Computed values

Crystal, Functional, Remark, Result
"largely disordered RuZr deposited on HfSiO4, with 7 O/nm² at the interface", r2SCAN with HSE06 band edges, a learned potential made the glass; doubtful, p-type Schottky barrier height 4.439 eV
largely disordered MgSc on amorphous HfO2 with 4.5 O/nm² between them, r2SCAN with HSE06 band edges, a learned potential made the glass; doubtful, p-type Schottky barrier height 4.671 eV
crystalline HfTiC2 on amorphous ZrO2, r2SCAN with HSE06 band edges, a learned potential made the glass; doubtful, p-type Schottky barrier height 3.248 eV
monolayer BiOBr on Re(0001), r2SCAN+rVV10 with HSE06 band edges, "this method failed a lab check: a barrier's change between two contacts, against spectra", p-type Schottky barrier height 3.669 eV
crystalline HfTa on amorphous Al2O3 with 4.5 O/nm² between them, r2SCAN with HSE06 band edges, a learned potential made the glass; doubtful, p-type Schottky barrier height 4.909 eV
"crystalline W3AlN4 deposited on HfSiO4, with 2 O/nm² at the interface", r2SCAN with HSE06 band edges, a learned potential made the glass; doubtful, p-type Schottky barrier height 3.879 eV
Al0.5Si0.5O1.27N0.32 gate dielectric on 4H-SiC, r2SCAN with hybrid band edges, a learned potential made the glass, ΔEv (barrier for holes) 2.06 eV
PbTc deposited on ZrO2, r2SCAN with HSE06 band edges, a learned potential made the glass; doubtful, p-type Schottky barrier height 3.839 eV
"largely disordered CaCu deposited on HfO2, with 2 O/nm² at the interface", r2SCAN with HSE06 band edges, a learned potential made the glass; doubtful, p-type Schottky barrier height 4.611 eV
"crystalline Hf3TaN4 deposited on HfSiO4, with 4.5 O/nm² at the interface", r2SCAN with HSE06 band edges, a learned potential made the glass; doubtful, p-type Schottky barrier height 4.418 eV
Ni3N(0001)/Bi2Se3(0001) Schottky contact, r2SCAN+rVV10 with HSE06 band edges, this method failed a lab check: a barrier's change between two metals on one substrate, p-type Schottky barrier height 0.89 eV
Mo3Si deposited on HfSiO4, r2SCAN with HSE06 band edges, a learned potential made the glass; doubtful, p-type Schottky barrier height 4.416 eV
"crystalline Ta3HfC4 deposited on Al2O3, with 7 O/nm² at the interface", r2SCAN with HSE06 band edges, a learned potential made the glass; doubtful, p-type Schottky barrier height 4.002 eV
AlTa deposited on Al2O3, r2SCAN with HSE06 band edges, a learned potential made the glass; doubtful, p-type Schottky barrier height 4.594 eV
largely disordered Al3Os deposited on Al2O3, r2SCAN with HSE06 band edges, a learned potential made the glass; doubtful, p-type Schottky barrier height 4.614 eV
amorphous Ga0.5Hf0.5O1.5N0.17 on GaN, r2SCAN with hybrid band edges, a learned potential made the glass, ΔEv (barrier for holes) 0.601 eV